Simulation summary

## a-InGaZnO4, In atom (with a share of the trapped electrons; neighbours O at 2.14, 2.32, 2.46 and 2.47 Å; nearest metal Zn at 3.04 Å; 2.65 Å from the defect) at interstitial H (charge -1; as a hydroxyl; nearest metals Zn at 2.3 Å, Zn at 2.5 Å, Zn at 2.6 Å, In at 2.7 Å and Ga at 3.3 Å)
LAK on r²SCAN geometries results
remark: such values missed their lab check, which had only other elements; a learned potential made the glass; it may ionize in a larger cell; metals trap two of the electrons, and in HSE06 such forms are almost never as stable as charge +1
¹¹⁵In nuclear quadrupole coupling constant (C_Q): -423 MHz
EFG asymmetry parameter η: 0.53